Simulation summary

DFT-LDA gives TiCoCu2 (space group P4mm, no. 99) (+1% biaxial strain in the (001) plane) a DOS at the Fermi level of 0.465 states/eV per atom and an average Fermi velocity of 3.460 10⁵ m/s. WC gives SrCaCd4Sb4 (space group P-3m1, no. 164) (+0.5% biaxial strain in the (0001) plane) a DOS at the Fermi level of 0.017 states/eV per atom. DFT-LDA gives NbTi3Si2Ge2 (space group Pm) a DOS at the Fermi level of 0.639 states/eV per atom. DFT (PBE) gives BaCu2As2 (space group I4/mmm, no. 139) a DOS at the Fermi level of 0.486 states/eV per atom.